MACE-MPA-0 (machine-learned potential) predicts that K2SnGeTe4 (Fmm2) has a lowest optical phonon at the zone centre (negative if imaginary) of 24.08 cm⁻¹. GGA-PBEsol predicts that PbTi2SnO6 (Amm2) has a lowest optical phonon at the zone centre (negative if imaginary) of 62.83 cm⁻¹. PET-MAD-S 1.6 (machine-learned potential) gives PdPtCl6 (R-3) a lowest optical phonon at the zone centre (negative if imaginary) of 116.2 cm⁻¹. r²SCAN predicts that Li2TlGaTe4 (I-4) (uniaxial strain ε = -1% along [001]) has a lowest optical phonon at the zone centre (negative if imaginary) of 41.06 cm⁻¹, a mean electronic relative permittivity of 7.696 and a long-wavelength refractive index (mean over directions) of 2.774. GGA-PBEsol predicts that SnGe7Si4 (P1) ((001)-plane biaxial strain: +1.6%, cell clamped out of plane) has a lowest optical phonon at the zone centre (negative if imaginary) of 61.58 cm⁻¹. r²SCAN gives HfNb3Zn4 (I4/mmm) a lowest optical phonon at the zone centre (negative if imaginary) of 35.23 cm⁻¹. HSE gives LaAuSb (P3m1) a lowest optical phonon at the zone centre (negative if imaginary) of 62.08 cm⁻¹. GGA-PBEsol gives YBiOS2 (Ima2) a lowest optical phonon at the zone centre (negative if imaginary) of 64.63 cm⁻¹, a mean electronic relative permittivity of 10.13 and a long-wavelength refractive index (mean over directions) of 3.183. GGA-PBEsol predicts that Pd2AuSn (Fm-3m) has a lowest optical phonon at the zone centre (negative if imaginary) of 118.7 cm⁻¹. HSE06+D3(BJ) predicts that CdSnS3 (R-3) (same cell size and shape as ZnSnS3) has a lowest optical phonon at the zone centre (negative if imaginary) of 49.17 cm⁻¹. r²SCAN predicts that Sr4SbBiO (I4mm) has a lowest optical phonon at the zone centre (negative if imaginary) of 59.72 cm⁻¹, a mean lattice thermal conductivity at 300 K of 2.174 W/(m K), a lattice thermal conductivity across the c axis at 300 K of 2.611 W/(m K), a lattice thermal conductivity along the c axis at 300 K of 1.300 W/(m K) and a mean lattice thermal conductivity at 300 K with a single isotope of each element of 2.179 W/(m K). GGA-PBEsol gives Ti2Ru6B (Fm-3m) a lowest optical phonon at the zone centre (negative if imaginary) of 95.80 cm⁻¹, an electron-phonon coupling constant λ of 1.473 and an electrons' mean free path at 300 K of 2.060 nm. PET-OMat-S (machine-learned potential) gives TiIr4Al3 (I4/mmm) a lowest optical phonon at the zone centre (negative if imaginary) of 79.25 cm⁻¹. GGA-PBEsol predicts that InGa4P3Sb2 (R3m) (same cell size and shape as InGa4As3Sb2) has a lowest optical phonon at the zone centre (negative if imaginary) of 38.30 cm⁻¹. r²SCAN gives MgCdO2 (R3m) (at 4 gigapascals) a lowest optical phonon at the zone centre (negative if imaginary) of 78.96 cm⁻¹. LDA gives Pt3Ag (Cmmm) a lowest optical phonon at the zone centre (negative if imaginary) of 86.47 cm⁻¹.